First-principles data

| Compound | Symmetry | System | Method | Computed smallest direct gap [eV] | observed |
|---|---|---|---|---|---|
| Ga5As3Sb2 | I-4m2 | (100) surface, 8.3 Å film | HSE | 1.176 | GaAs0.6Sb0.4 (alloy, F-43m): band gap 0.95 eV (298 K, E0 transition; flash-evaporated films and bulk samples, optical measurement) |